First-principles data

PBEsol run on Li6CoO4 in P4_2/nmc, substitutional manganese on the lithium site (site 2 of 2), Mn doping level: 4.17% finished: M_tot per cell = 16 μB, max. atomic spin moment ms = 3.421 μB
r2SCAN run on C40 CrSi2 in P6222, Br substituting for Si, 1 in 18 (remark: doubtful: the moment doesn't fit the electron count, so bands are partly filled on this k-mesh) finished: M_tot per cell = 1.148 μB, max. atomic spin moment ms = 0.731 μB
r2SCAN run on Ni7Zn in Fm-3m, substitutional platinum on the nickel site (next to 12 Ni), 1 of 28 replaced (remark: doubtful) finished: M_tot per cell = 16.29 μB
r2SCAN run on In2AlPSb2 in P3m1, substitutional mercury on the indium site (site 3 of 4), 1 of 16 replaced (remark: doubtful: the moment doesn't fit the electron count, so bands are partly filled on this k-mesh) finished: M_tot per cell = 0.615 μB, max. atomic spin moment ms = 0.081 μB
TM run on La3Mn2Sb3O14 in R-3m, Ge substituting for Sb, 1 in 6 finished: M_tot per cell = 19 μB, max. atomic spin moment ms = 4.460 μB
PBEsol run on MgV2O2F6 in C2, neutral oxygen self-interstitial, periodic cell with 33 atoms finished: M_tot per cell = 6 μB, max. atomic spin moment ms = 0.911 μB
MS-PBEl run on scheelite SrWO4 in I41/a, Lu substituting for Sr, 10% Lu finished: M_tot per cell = 0.998 μB
r2SCAN+rVV10 run on Sr7H12Br2 in P-6, substitutional tellurium on the bromine site (23-fold site), 1 of 4 replaced finished: M_tot per cell = 1 μB, max. atomic spin moment ms = 0.429 μB
PBEsol run on strontium yttrium oxide (SrY2O4) in Cmcm, substitutional sodium on the strontium site, Na doping level: 25% finished: M_tot per cell = 0.998 μB, max. atomic spin moment ms = 0.111 μB
r2SCAN+D3(BJ) run on Cd2Zn5S7 in Cm, substitutional antimony on the cadmium site (site 1 of 2), 1 of 4 replaced finished: M_tot per cell = 1 μB, max. atomic spin moment ms = 0.328 μB
HSE06 run on Fe3Ge in Pm-3m, substitutional ruthenium on the germanium site, 1 of 8 replaced (remark: doubtful) finished: M_tot per cell = 71.52 μB
DD-r2SCANH run on wolframite-type scandium tantalate, substitutional lithium on the scandium site, 1 of 4 replaced (remark: doubtful: the run may have ended in a false, metastable or unconverged electronic or spin state) finished: M_tot per cell = 2 μB
r2SCAN+rVV10 run on vanadium(V) oxide (V2O5) in P-1, substitutional lutetium on the vanadium site (5-fold site), 1 of 8 replaced (remark: doubtful: the moment doesn't fit the electron count, so bands are partly filled on this k-mesh) finished: M_tot per cell = 1.555 μB, max. atomic spin moment ms = 0.893 μB
WC run on Ba2LaNbO6 in C2/m, Rb substituting for Ba, 1 in 6 finished: M_tot per cell = 1 μB, max. atomic spin moment ms = 0.140 μB
r2SCAN+rVV10 run on dicopper trioxide (Cu2O3) in Fdd2, substitutional zinc on the copper site, 1 of 12 replaced finished: M_tot per cell = 1 μB, max. atomic spin moment ms = 0.536 μB
PBEsol run on La2TaNbO8 in P2, substitutional phosphorus on the oxygen site (site 1 of 4), P doping level: 12.5% finished: M_tot per cell = 1 μB, max. atomic spin moment ms = 0.271 μB
PBEsol run on 4H hexagonal elemental silver, substitutional ruthenium dopant (site 1 of 2), 1 of 36 replaced (remark: doubtful) finished: M_tot per cell = 0.677 μB, max. atomic spin moment ms = 0.538 μB
r2SCAN run on GeSe2 in I-42d, Li substituting for Ge, 1 in 10 finished: M_tot per cell = 3 μB, max. atomic spin moment ms = 0.323 μB
revTPSS run on Li2ClBr in P-4m2, neutral Br vacancy, 32-atom cell finished: M_tot per cell = 1 μB, max. atomic spin moment ms = 0.013 μB
LDA run on GaAl5P4As2 in Cm, neutral arsenic-site vacancy (next to 2 Al and 2 Ga), periodic cell with 36 atoms (remark: doubtful) finished: M_tot per cell = 0.185 μB, max. atomic spin moment ms = 0.018 μB
LDA run on Ruddlesden–Popper antiperovskite Li7O2Br3, neutral bromine-site vacancy (12-fold site), periodic cell with 24 atoms finished: M_tot per cell = 1 μB, max. atomic spin moment ms = 0.024 μB
HSE06 run on ZrGe2O6 in C2/c, substitutional scandium on the zirconium site, 1 of 4 replaced finished: M_tot per cell = 1 μB
optPBE-vdW run on cubic barium tin oxide in Pm-3m, substitutional iron on the tin site, 1 of 8 replaced finished: M_tot per cell = 1.999 μB, max. atomic spin moment ms = 1.717 μB
HSE06 run on Cd4ZnSTe4 in R3m, Sb substituting for Te (site 1 of 4), 1 in 16 (remark: doubtful: a missing or small moment may come from starting with too little spin, or none) finished: M_tot per cell = 0.000 μB, max. atomic spin moment ms = 0.000 μB